{"formula": "free-standing (100) slab of tetragonal (P42/nmc) Hf0.5Zr0.5O2 with 8 cation layers", "case": "indexing cell: 3.6 × 3.6 × 5.2 Å, cation order: alternating Hf/Zr planes, H2O coverage: 5 per 37 Å² cell on each face", "xc": "r2SCAN+rVV10", "remark": "not checked against measurements; some molecules are loosely bound and turn easily; sensitive to the arrangement of H", "mean bond length of O bound to 3 cations (at the face with the higher vacuum level) [Å]": 2.08, "mean Bader charge of O bound to 3 cations (at the face with the higher vacuum level) [e]": -1.30, "mean bond length of OH bound to 1 cation (at the face with the higher vacuum level) [Å]": 2.03, "mean Bader charge of OH bound to 1 cation (at the face with the higher vacuum level) [e]": -0.68, "mean bond length of OH bound to 3 cations (at the face with the higher vacuum level) [Å]": 2.32, "mean Bader charge of OH bound to 3 cations (at the face with the higher vacuum level) [e]": -0.70}
{"formula": "freestanding (111)-oriented monoclinic HfO2 (P21/c) thin film with a thickness of 5 cation layers", "case": "each face losing 1 O per 49 Å² and gaining 2 F for every O lost", "xc": "r2SCAN+rVV10", "remark": "not checked against measurements", "mean bond length of O bound to 3 cations (at the surface) [Å]": 2.15, "mean Bader charge of O bound to 3 cations (at the surface) [e]": -1.33, "mean bond length of O bound to 4 cations (at the surface) [Å]": 2.19, "mean Bader charge of O bound to 4 cations (at the surface) [e]": -1.35}
{"formula": "a free-standing (101) film of 6 cation layers cut from rutile (P42/mnm) TiO2", "case": "2×1 cell, with 2 × (O replaced by 2 F) on each face per 50 Å² cell", "xc": "r2SCAN+rVV10", "remark": "not checked against measurements", "mean bond length of O bound to 3 cations (at the surface) [Å]": 1.97, "mean Bader charge of O bound to 3 cations (at the surface) [e]": -1.19}
{"formula": "polar o-phase (Pca21) ZrO2 (001) film with 4 layers of metal ions and vacuum on both sides", "case": "polar direction [001], H2O taken up on top and bottom (2 each per 27 Å² cell), faces identified by the polarization of the freshly cut slab", "xc": "r2SCAN+rVV10", "remark": "not checked against measurements; the film left that phase as it relaxed, and what it became depends on the search", "mean bond length of O bound to 3 cations (at the polarization's negative face) [Å]": 2.10, "mean Bader charge of O bound to 3 cations (at the polarization's negative face) [e]": -1.31, "mean bond length of OH bound to 2 cations (at the polarization's negative face) [Å]": 2.21, "mean Bader charge of OH bound to 2 cations (at the polarization's negative face) [e]": -0.70}
{"formula": "self-standing CeO2(110) film of 8 cationic layers derived from the bulk Fm-3m fluorite structure", "case": "lattice relaxed parallel to the surface, original as-cut areas, both faces bare", "xc": "r2SCAN+rVV10", "remark": "not checked against measurements", "mean bond length of O bound to 3 cations (at the surface) [Å]": 2.30, "mean Bader charge of O bound to 3 cations (at the surface) [e]": -1.16}
{"formula": "4-cation-layer α-Ga2O3(0001) slab (corundum, R-3c) in vacuum", "case": "pristine surface, indexed using lattice parameters 5.0, 5.0 and 13.4 Å", "xc": "r2SCAN+rVV10", "remark": "not checked against measurements", "mean bond length of O bound to 3 cations (at the surface) [Å]": 1.89, "mean Bader charge of O bound to 3 cations (at the surface) [e]": -1.26}
{"formula": "a free-standing (110) film of 4 cation layers cut from rutile (P42/mnm) SnO2", "case": "2×1 cell, with 2 × (O replaced by NH) on each face per 43 Å² cell", "xc": "r2SCAN+rVV10", "remark": "not checked against measurements", "mean bond length of O bound to 3 cations (at the surface) [Å]": 2.09, "mean Bader charge of O bound to 3 cations (at the surface) [e]": -1.29}
{"formula": "unsupported monoclinic θ-Al2O3(100) film (C2/m, 4 cation layers)", "case": "pristine surface, indexed using lattice parameters 11.8, 2.9 and 5.6 Å", "xc": "r2SCAN+rVV10", "remark": "not checked against measurements", "mean bond length of O bound to 3 cations (at the surface) [Å]": 1.87, "mean Bader charge of O bound to 3 cations (at the surface) [e]": -1.66}